DFT results

According to r2SCAN meta-GGA, Sr3SeTe2 in P-3m1 has a K<sub>0</sub> of 38 GPa.

At the PET-OMat-S (machine-learned potential) level, MgY<sub>2</sub>Ag in P4mm, no. 99 (remark: without LO-TO splitting) shows an ω<sub>max</sub>(Γ) of 228 cm-1.